Computed values

Within PET-OMAD-S (machine-learned potential), NbWGe2Si2 (C2/m) (at 10 GPa) is found to have an atomic volume of 14 Å³/atom.
Within HSE06, VO$_{2}$ (Cmcm, orthorhombic) (+2.25% equibiaxial strain in (001), other strain components zero) is found to have a largest local magnetic moment (spin contribution) of 1.832 μB.